DFT results

crystal; symmetry; system; theory; result
CaSi2H4I2; C2/m; -; DD-r2SCANH with spin-orbit coupling; calculated band gap 4.22 eV
ThTe2; Immm; -; r2SCAN+rVV10; energy of formation -1.41 eV per atom
orthorhombic KLaSe₃; Pmmn, no. 59; temperature: 300; r2SCAN+rVV10; "lattice thermal conductivity in its best direction at 300 K by the Boltzmann equation in r2SCAN 1.78 W/(m K); lattice thermal conductivity in its worst direction at 300 K by the Boltzmann equation in r2SCAN 0.80 W/(m K); ratio of the best direction's lattice thermal conductivity to the worst's at 300 K by the Boltzmann equation in r2SCAN 2.23; mean lattice thermal conductivity with one isotope of each element at 300 K by the Boltzmann equation in r2SCAN 1.20 W/(m K); mean width of the phonons, as a share of their frequency, in r2SCAN with dispersion forces at 300 K 5.2 %; share of the lattice thermal conductivity that is tunnelling between modes in r2SCAN with dispersion forces at 300 K 13 %"
rhombohedral GeF₃; R3̄, no. 148; -; DFT (r2SCAN); electronic permittivity by r2SCAN 2.62
rhombohedral Ca₂MgTeO₆; R3̄, no. 148; -; DFT (r2SCAN); "density 4.65 g/cm³; energy above competing phases 21 meV/atom; cohesive energy 5.05 eV/atom"
orthorhombic Cs₂Ni₃S₄; Fmmm, no. 69; -; r2SCAN+rVV10; "density 4.47 g/cm³; energy above competing phases -99 meV/atom; cohesive energy 4.09 eV/atom"
monoclinic RbBr₂; C2/m, no. 12; -; DD-r2SCANH with spin-orbit coupling; calculated band gap 4.04 eV
rhombohedral Rb₆(TeO₃)TeF₂; R3m, no. 160; -; an independent-particle absorption spectrum (r2SCAN, shifted to HSE06's gap); "birefringence at 589 nm 0.089; refractive index at 589 nm 1.88; calculated height of the onset of absorption above the band gap 0.07 eV"